DFT results

According to r²SCAN ΔSCF, Bi replacing Sn (BiSn) in rutile SnO2 (charge -1, atom: Bi with 6 O at 2.22 to 2.27 Å, part of the defect) (remark: such values missed their lab check, which had only other elements; the frozen core may make Bi's shifts too large) has a ΔEB(Bi 4f) relative to Bi_Sn (q = +1) of -2.30 eV, a Bi 4f initial-state CLS vs. Bi_Sn (q = +1) of -2.32 eV and a Bi 4f XPS shift due to final-state effects (referenced to bismuth substituting for tin in the +1 charge state) of 0.02 eV. At the PBEsol ΔSCF on r²SCAN geometries level, Bi on Si's site next to interstitial Si in diamond cubic Si [Fd-3m] (charge -1, atom: Bi with 7 Si at 2.52 to 3.24 Å, part of the defect) (remark: such values missed their lab check, which had only other elements; one k-point can split like atoms by about 0.3 eV; the frozen core may make Bi's shifts too large; less sure, as charge may have moved towards the hole) shows a ΔEB(Bi 4f) relative to Bi_Si (q = +1) of -1.56 eV.